First-principles data

monoclinic C$_{8}$H$_{7}$O$_{2}$RbTe (P2$_{1}$/c) | r²SCAN+rVV10 | C$_{46}$ 1.6 GPa
CaNiF5 (P21/c) | r²SCAN+U | volume per atom 13.3 Å3/atom
LaNi4Si (Cmmm) | r²SCAN | calculated bandgap energy 0.00 eV
Cs2Rb2V2O7 (C2/m) | r²SCAN | calculated minimum direct energy gap 4.02 eV